Simulation summary

crystal & symmetry & case & theory & remark & result \\
\hline
cesium palladium telluride Cs$_{2}$PdTe$_{2}$ & No. 12 & - & DFT-HSE06 & - & volume per atom 39.1 Å3/atom \\
NpCl4 & I41/amd & (110) surface, 8.7 Å film & DFT-PBEsol & - & net magnetic moment μ 0.60 μB/atom \\
intermetallic Ti$_{2}$TaZn$_{6}$(10-10) surface & No. 191 & film thickness 6.3 Å & DFT-HSE06 & - & E$_{vac}$ − E$_{F}$ 4.69 eV \\
NbMn8Ru3 & P3m1 & neutral Ru vacancy (next to 12 Mn, 3 Nb and 1 Ru), 36-atom cell & DFT (LDA) & - & density of states within about 0.4 eV of the Fermi energy 1.199 states/eV per atom \\
Hf$_{5}$C$_{4}$N(001) surface & No. 87 & film thickness 4.6 Å & optPBE-vdW & - & E$_{vac}$ − E$_{F}$ 2.98 eV \\
scandium zinc tin nitride Sc$_{6}$ZnSnN$_{8}$ & No. 111 & - & DD-PBE0 & - & computed maximum bandgap in the neighbourhood of the Fermi energy 2.647 eV; computed HOMO-LUMO energy gap ΔE$_{HL}$ 2.647 eV \\
lanthanum yttrium sulfide La$_{5}$Y$_{3}$S$_{8}$ & No. 166 & - & DFT-PBEsol & - & B$_{0}$ 94 GPa \\
SrSn2Te3 & P-3m1 & - & DFT-r2SCAN & - & lattice parameter along the a axis 4.592 Å; c 11.32 Å \\
Ga$_{5}$PAs$_{3}$Sb(010) surface & No. 44 & film thickness 8.1 Å & SCAN+rVV10 & doubtful: it includes the strain energy of another functional's geometry & surface energy σ 0.78 J/m² \\
platinum telluride Pt$_{8}$Te & No. 139 & (001)-oriented surface, film thickness 5.9 Å & DFT-r2SCAN & - & density of states within about 0.2 eV of the Fermi energy 0.983 states/eV per atom \\
3R-LaCuO$_{2}$ & - & - & B3LYP & - & computed maximum bandgap in the neighbourhood of the Fermi energy 4.471 eV; computed HOMO-LUMO energy gap ΔE$_{HL}$ 4.471 eV \\
titanium zinc oxide Ti$_{3}$Zn$_{2}$O & No. 213 & (001)-oriented surface, film thickness 8.4 Å & DFT-PBEsol & - & computed band gap E$_{g}$ 0.00 eV \\
intermetallic Ti$_{6}$Ni$_{7}$Al$_{16}$ & No. 225 & neutral vacancy on the Ni sublattice (site 1 of 2), periodic cell with 29 atoms & AM05 & - & density of states within about 0.4 eV of the Fermi energy 0.498 states/eV per atom \\
cesium lead chloride CsPb$_{2}$Cl$_{5}$ & No. 71 & - & DFT-HSE06 & - & E$_{form}$ -1.47 eV atom⁻¹ \\
intermetallic Mg$_{4}$NiZn & No. 69 & Cd on the Mg site (site 2 of 2), 1/16 substitution & optB88-vdW & - & density of states within about 0.4 eV of the Fermi energy 0.407 states/eV per atom \\
silver iridium fluoride Ag$_{2}$IrF$_{6}$ & No. 162 & neutral vacancy on the Ag sublattice, periodic cell with 27 atoms & DFT-PBEsol & - & density of states within about 0.4 eV of the Fermi energy 0.558 states/eV per atom; spin polarization near the Fermi level -63.10 %; total spin moment per cell 4 Bohr magnetons; highest spin moment of any atom 0.661 Bohr magnetons \\